First-principles data

Task: estimate the r²SCAN+rVV10 result for As4CrMg5 in P21/m.
Answer: heat of formation -0.53 eV per atom

Task: estimate the DFT-r2SCAN result for ZrTi2Nb in P4/mmm.
Answer: heat of formation 0.10 eV per atom